First-principles data

| Formula | Space group | Case | Theory | Calculated band gap [eV] |
|---|---|---|---|---|
| Sc2SbSe | R-3m | (11-20) surface, 9.9 Å film | HSE06 | 0.00 |
| Ca3SeC3 | No. 187 | (11-20) surface, 4.0 Å thick layer | sX-LDA | 1.03 |
| Mg4Sc3Ag | No. 123 | (110) surface, 7.4 Å thick layer | HISS | 0.00 |
| MgHg2ZnTe4 | No. 115 | - | HISS | 1.43 |